{"compound": "Ta3WNi2 intermetallic", "space_group": "Fmm2", "method": "r²SCAN", "bulk modulus B [GPa]": 250}